DFT results

Within r²SCAN, Ti2CuAl (Pmmm) (under an applied pressure of 8 GPa) is found to have a first-shell Ti bond distance (max.) of 2.811 Å and a relative change in volume ΔV/V0 of -5.446 %.
Within GGA-PBEsol, LiCo2SbSe4 (I-42m) is found to have a cell volume per atom of 21.8 Å^3/atom.
Within HSEsol, UOS (uranium(IV) oxysulfide) (P4/nmm) is found to have a magnetization M of 0.67 μ_B/atom.
Within r²SCAN, Zr3Co2Ga3 (P-62m) (+4.5% [1-100]/[0001] shear strain) is found to have a mean nearest-neighbour distance of 2.614 Å, a distance from cobalt to the closest atom in its first coordination shell of 2.572 Å and a first-shell Co bond distance (max.) of 2.683 Å.
Ag3Sn (P63/mmc) was studied in DFT-LDA, where its electronic DOS in a window of about ±0.2 eV centered on the Fermi energy equals 0.277 states/eV per atom.
Co2Pt (P-3m1) (biaxial ε∥ = +2%, (0001) plane) was studied in r2SCAN-L, where its electronic DOS in a window of about ±0.2 eV centered on the Fermi energy equals 0.917 states/eV per atom, its average Fermi velocity equals 3.694 10⁵ m/s, its spin polarisation near the Fermi level equals -63.52 %, its max. atomic spin moment ms equals 1.884 μB, its elastic strain energy equals 11.53 meV atom⁻¹ and its mean in-plane stress σ∥ (positive = tensile) equals 7.567 GPa.
Within GGA-PBEsol, Ni3AgCu2Al2 (Pmmm) is found to have an electronic DOS in a window of about ±0.2 eV centered on the Fermi energy of 0.359 states/eV per atom, a Hill-averaged shear modulus GH of 73.11 GPa, a VRH-averaged elastic modulus E of 191.9 GPa, a Poisson's ratio from the Hill-averaged bulk and shear moduli of 0.313, a longitudinal sound velocity vl (polycrystalline) of 5.784 km s⁻¹ and a transverse elastic wave velocity in the polycrystal of 3.020 km s⁻¹.
Within r²SCAN, RbTe (Pbam) is found to have a cell volume per atom of 40.3 Å^3/atom.
Ba3FeTa2O9 (P-3m1) (+3% equibiaxial strain in (0001), other strain components zero) was studied in r2SCAN+rVV10 (remark: doubtful: the cells may be in different spin or electronic states, so their differences needn't come from the stated change), where its max. atomic spin moment ms equals 3.640 μB, its elastic strain energy equals 16.80 meV atom⁻¹ and its mean in-plane stress σ∥ (positive = tensile) equals 8.541 GPa.
NbPd6Cu (Amm2) (biaxial ε∥ = +2%, (010) plane) was studied in HSE, where its cell volume per atom equals 15.2 Å^3/atom.
Within r²SCAN, Pb3Mg2Se5 (R-3m) (biaxial ε∥ = -1%, (11-20) plane) is found to have a cell volume per atom of 25.5 Å^3/atom.
Within r²SCAN, K2PdHg2Cl8 (C2/m) (remark: doubtful) is found to have an electron effective mass of 1.76 mₑ.
W2Nb2C3 (C2/m) was studied in r²SCAN, where its cell volume per atom equals 11.9 Å^3/atom.
Within r²SCAN, Ba2CoB2O6 (R-3m) (biaxial ε∥ = +1.2%, (0001) plane) is found to have a lattice parameter along the a axis of 5.430 Å, a unit-cell edge length c of 16.24 Å, a calculated density of 5.420 g/cm3, a mean nearest-neighbour distance of 1.711 Å, a distance from boron to the closest atom in its first coordination shell of 1.392 Å and a first-shell B bond distance (max.) of 1.392 Å.
Within GGA-PBEsol, ordered LaZnAl0.75In0.25 (Pm) is found to have a cell volume per atom of 22.8 Å^3/atom.
NiPt5Zn4 (P4/mmm) was studied in GGA-PBEsol, where its cell volume per atom equals 13.8 Å^3/atom.
Within DFT-LDA, MnRhP (P-62m) is found to have an electronic DOS in a window of about ±0.2 eV centered on the Fermi energy of 0.465 states/eV per atom, a spin polarisation near the Fermi level of -61.15 % and a max. atomic spin moment ms of 3.193 μB.
Within HSE, ordered Ga0.25Sc0.25Al0.5N (I-4m2) is found to have a calculated density of 4.965 g/cm3, a mean nearest-neighbour distance of 2.020 Å, a lattice parameter along the a axis of 4.259 Å, a unit-cell edge length c of 8.285 Å and an avg. NN distance at the Ga site (6 neighbors) of 2.133 Å.
Within optB88-vdW, tetrabasic lead sulfate (Pb5SO8) is found to have a computed minimum direct band gap of 2.467 eV.
Al4SnSb2Se (I-42m) was studied in r²SCAN, where its electron effective mass equals 0.19 mₑ.
ordered Sn0.8Ge0.2S0.8Se1.2 (P3m1) was studied in r2SCAN+D3(BJ), where its electron effective mass equals 0.54 mₑ.
Within r2SCAN+rVV10, CeFeGa2 (Cmcm) is found to have a cell volume per atom of 17.7 Å^3/atom.
CsK2TlCl4 (P2/m) was studied in HSE06+BSE, where its optical transition energy (median) equals 7.231 eV.
Within optB86b-vdW, Ti2Mn2Ir2AlGe (P-4m2) is found to have a magnetization M of 0.09 μ_B/atom.